* orthorhombic CaTlI₃ in Cmcm: hybrid DFT (HSE06) calculated minimum direct band gap 4.30 eV
* cubic AlMnNi₂ in Fm3̄m: r²SCAN+rVV10 energy cost of the most favourable interchange of two atoms of different species 0.49 eV
* CsCl-type MgSc: DFT (r2SCAN) crystal density 2.47 g/cm3, energy relative to competing phases -4 meV per atom, cohesive energy 2.91 eV/atom, Fermi-level density of states 1.15 per eV per atom
* orthorhombic SnIn₂O₅ in Pnma: the study of doping limits (r²SCAN, against HSE06's band edges) n-type Fermi-level pinning position below the conduction band edge -1.07 eV, p-type dopability limit above the valence band edge 2.14 eV, lower of the two doping limits, each measured into the gap from its band edge -1.07 eV
* tetragonal ZnCd₂MgTe₄ in I4̄: r²SCAN+rVV10 bulk modulus B 44 GPa
* HfTaB2 in Amm2: DFT (r2SCAN) heat of formation -0.83 eV/atom
* orthorhombic Ag₃SeF₂(011) in Immm: r²SCAN+rVV10 WF 5.53 eV
* hexagonal GaZnSm in P6₃/mmc: DFT (r2SCAN) crystal density 7.49 g/cm3, energy relative to competing phases 23 meV per atom, Fermi-level density of states 0.39 per eV per atom
* triclinic Pb₇Rb₂₄AsF₄₈ in P1: hybrid DFT (HSE06) calculated band gap 1.41 eV
* monoclinic Mn₂BaSi₂O₇ in C2/c: r²SCAN+U atomic volume 13.8 Å³/atom
* rhombohedral Ga₂PbI₆ in R3: hybrid DFT (HSE06) calculated band gap 2.88 eV
* CsNiCl3-type CdCsBr₃: r²SCAN+rVV10 shear elastic modulus 5 GPa, elastic modulus (E) 15 GPa [experiment: shear modulus = 7.7 GPa (hexagonal, G66 component)]
* monoclinic NbCd₂₄Hg₇Te₃₂ in Cm: r²SCAN+rVV10 heat of formation -0.40 eV/atom
* Ag13Ga5 in Pm, (11-3) surface: DFT (r2SCAN) (remark: on the AgGa side of (11−3), O next to Ag, H to Ag and Ga) activation barrier E_a for H₂O(ads) dissociation calculated with the r2SCAN functional 1.19 eV, DFT-r2SCAN reaction barrier for H₂O dissociation starting from the free molecule and clean surface 0.85 eV, r2SCAN final-state (FS) energy of H₂O split into neighbouring adsorbates 0.41 eV, H₂O dissociation TS energy (r2SCAN) 0.852 eV
* monoclinic BiSb₃Se₆(102̄) in P2₁/m: the study of adsorption in HSE06+D4 (starting from r²SCAN+rVV10's structures) HSE06-D4 adsorption energy of CO -0.15 eV
* orthorhombic HgYKSe₃ in Cmcm: r²SCAN+rVV10 bulk modulus B 29 GPa
* cubic ordered Hg₀.₇₅Zn₀.₂₅S in P4̄3m, H at an interstitial site: r²SCAN+rVV10, against HSE06's band edges formation energy of interstitial H⁺ with the Fermi level at the valence band maximum 0.12 eV
* trigonal Nb₂CaBa₃O₉ in P3̄m1: hybrid DFT (HSE06) calculated minimum direct band gap 4.42 eV
* Co2Al in P4/mmm, (103) surface: DFT (r2SCAN) surface energy 2.26 J m-2
* monoclinic W₃I₇(101̄) in C2/c: DFT (r2SCAN) surface energy 0.13 J m-2
* triclinic ordered In₀.₅Ga₁.₅O₃ in P1̄, P at an interstitial site: the study of a defect (r²SCAN, against HSE06's band edges) ΔH_f of the defect at E_F = E_VBM + E_g/2 in its most favorable growth limit -0.25 eV, interstitial E_f at E_F = E_g/2 (elemental chemical potential) -1.59 eV
* Nd4RuAl in F-43m: r²SCAN+rVV10 crystal density 7.16 g/cm3, energy relative to competing phases -13 meV per atom, Fermi-level density of states 0.66 per eV per atom
* orthorhombic ZnCdMg₂Se₄(120) in Pmn2₁: DFT (r2SCAN) surface energy 0.41 J m-2
* cubic Pd₃YS₄(211) in Pm3̄n: RPBE H adsorption energy (RPBE) -0.05 eV, OOH adsorption energy using the revised PBE functional of Hammer, Hansen and Nørskov 2.945 eV, RPBE adsorption energy of H relative to that of OOH -2.99 eV